Calculations on the etch step (*Si)SiF3 + HCl(g) → *SiH + SiClF3(g) (HCl breaking the last Si-Si back bond; once the site has reacted with 2 F2) on Si(111) with a monolayer of F (one on each outermost Si atom) (cell area 1.15 nm²) with rev-vdW-DF2//r2SCAN+rVV10 (remark: not checked against measurements; an adsorbed atom starts beneath the surface) yield a reactant adsorption energy (negative if bound) of -0.09 eV and an E(separated products) − E(separated reactants) at the best site found of -1.29 eV. With rev-vdW-DF2//r2SCAN+rVV10, we obtain for the reaction N-H* + Si2Cl6 → N-Si(SiCl3)Cl2* + HCl (first ligand exchange; SiCl3 = trichlorosilyl) on SiO2(101) (α-cristobalite, 4.9 NH2/nm²) (1.63 nm² supercell) (remark: not checked against measurements; the surface is metastable, as it has a lower form) an adsorption energy before reaction (negative if bound) of -0.79 eV, an energy of reaction between isolated reactants and isolated products of -0.14 eV, an E(separated products, best site found) − E(separated reactants) of -0.28 eV, a pre-desorption reaction energy, from separated reactants to adsorbed products of -0.62 eV and an E_des of the gaseous product of 0.48 eV.